Calculated properties

Formula	Symmetry	Method	Largest sphere-integrated spin magnetic moment [μ_B]
CaLa5In4	P4/mmm	r²SCAN	0.34